HSE06+D3 predicts that a 2D sheet of CuC$_{4}$NH$_{3}$I [P$\bar{1}$] (layer number N = 1) has an electron affinity χ of 3.25 eV.
r²SCAN+rVV10 predicts that a sheet of HfTiS4 [C2/m] (3 layers) has an electron affinity χ of 5.78 eV.
HSE06@PBE gives the MgPbSSe(11$\bar{2}$0) surface [P$\bar{6}$m2] (7.9 Å thick) an electron affinity χ of 3.35 eV.
PBEsol+U gives the (110) surface of La2Ni2O5 [P42/m] (9.3 Å film) an electron affinity χ of 1.46 eV.